Computed values

Mn₅O₁₅Sr₆ (space group R32) by r2SCAN+U -> elastic constant (C11) 186 GPa, elastic constant (C12) 68.7 GPa, elastic constant (C13) 53.7 GPa, elastic constant (C33) 286 GPa, elastic constant (C44) 37.8 GPa, elastic constant (C14) -4.4 GPa